DFT results

reaction Ru(acac)3(g) + 9 Zn(C2H5)2(g) → Ru(s) + 9 Zn(g) + 45/2 C2H4(g) + 6 CO(g) + 21/2 H2(g), acac: acetylacetonate; optB88-vdW//rev-vdW-DF2 (remark: this method missed its lab check, putting depositions too far uphill); ΔE_elec of reaction: 27.59 eV; ΔG_rxn (200 °C, each gas at 1 bar): -0.26 eV; ΔG_rxn (300 °C, each gas at 1 bar): -5.31 eV; ΔG_rxn (400 °C, each gas at 1 bar): -10.32 eV
reaction Ni(CH2CHCH2)Cp(g) + 2/3 Si3H8(g) → NiSi2(s) + 4 C2H2(g) + 11/3 H2(g); r2SCAN+rVV10//rev-vdW-DF2 (remark: this method missed its lab check, putting depositions too far uphill); ΔE_elec of reaction: 7.17 eV; ΔG_rxn (200 °C, each gas at 1 bar): 2.71 eV; ΔG_rxn (300 °C, each gas at 1 bar): 1.91 eV; ΔG_rxn (400 °C, each gas at 1 bar): 1.10 eV
reaction MoOCl4(g) + 5 SiH4(g) → MoSi2(s) + 2 SiCl2(g) + SiO(g) + 10 H2(g); RPBE//rev-vdW-DF2 (remark: this method missed its lab check, putting depositions too far uphill); ΔE_elec of reaction: 0.47 eV; ΔG_rxn (200 °C, each gas at 1 bar): -3.92 eV; ΔG_rxn (300 °C, each gas at 1 bar): -4.74 eV; ΔG_rxn (400 °C, each gas at 1 bar): -5.59 eV
reaction 3 CoSi(s) + CoH(PF3)4(g) → 4 CoP(s) + 3 SiF4(g) + 1/2 H2(g); RPBE//rev-vdW-DF2 (remark: this method missed its lab check, putting depositions too far uphill); ΔE_elec of reaction: -8.66 eV; ΔG_rxn (200 °C, each gas at 1 bar): -10.36 eV; ΔG_rxn (300 °C, each gas at 1 bar): -10.67 eV; ΔG_rxn (400 °C, each gas at 1 bar): -10.99 eV
reaction 3 Rh(Me-amd)(CO)2(g) + 4 SiH4(g) → Rh3Si4(s) + 9/4 HMe-amd(g) + 3/4 CH3NCCH2(g) + 3/4 HCN(g) + 6 CO(g) + 8 H2(g), HMe-amd: N,N'-dimethylacetamidine, Me-amd: N,N'-dimethylacetamidinate; RPBE//rev-vdW-DF2 (remark: this method missed its lab check, putting depositions too far uphill); ΔE_elec of reaction: 0.44 eV; ΔG_rxn (200 °C, each gas at 1 bar): -6.62 eV; ΔG_rxn (300 °C, each gas at 1 bar): -7.95 eV; ΔG_rxn (400 °C, each gas at 1 bar): -9.28 eV
the reaction Rh(CH2CHCH2)3(g) + 51/2 H2O2(g) → Rh(s) + 9 CO2(g) + 33 H2O(g); rev-vdW-DF2 (remark: this method missed its lab check, putting depositions too far uphill); ΔE_elec of reaction: -80.32 eV; ΔG_rxn (200 °C, each gas at 1 bar): -90.76 eV; ΔG_rxn (300 °C, each gas at 1 bar): -92.83 eV; ΔG_rxn (400 °C, each gas at 1 bar): -94.84 eV
reaction Co(iPr-amd)2(g) + Si2H6(g) → CoSi2(s) + 2 CH3CCH(g) + 4 CH3CN(g) + C2H4(g) + 8 H2(g), iPr-amd: N,N'-diisopropylacetamidinate; RPBE//rev-vdW-DF2 (remark: this method missed its lab check, putting depositions too far uphill); ΔE_elec of reaction: 6.50 eV; ΔG_rxn (200 °C, each gas at 1 bar): -4.23 eV; ΔG_rxn (300 °C, each gas at 1 bar): -6.09 eV; ΔG_rxn (400 °C, each gas at 1 bar): -7.96 eV
reaction Mo((CH3)3CN)2(N(CH3)2)2(g) + 2 BH3(g) → Mo(s) + 2 BH2N(CH3)2(g) + 8/3 CH3CHCH2(g) + 2 H2(g) + N2(g); optB88-vdW//rev-vdW-DF2 (remark: this method missed its lab check, putting depositions too far uphill); ΔE_elec of reaction: -0.70 eV; ΔG_rxn (200 °C, each gas at 1 bar): -4.38 eV; ΔG_rxn (300 °C, each gas at 1 bar): -5.07 eV; ΔG_rxn (400 °C, each gas at 1 bar): -5.75 eV